{"compound": "Ti3AlC", "space_group": "Pm-3m", "method": "r2SCAN meta-GGA", "mean atomic volume [Å³/atom]": 14.5}
{"compound": "B2CuRh5Sc2", "space_group": "P4/mbm, No. 127", "system": "Fe substituting for Cu, 1/4 substitution", "method": "r2SCAN meta-GGA", "energy of substitution [eV]": -0.33}
{"compound": "MoPd5", "space_group": "P-62m, No. 189", "system": "(10-10) facet, 8.3 Å thick layer", "method": "r2SCAN meta-GGA", "nearest-neighbor distance averaged over all atoms [Å]": 2.690, "film thickness (nucleus to nucleus) [Å]": 6.804, "minimum distance between any two atoms [Å]": 2.660}
{"compound": "Al2LaNiRh", "space_group": "Cmme, No. 67", "system": "Ir substituting for Rh, 1/6 substitution", "method": "r2SCAN meta-GGA", "energy of substitution [eV]": 0.01}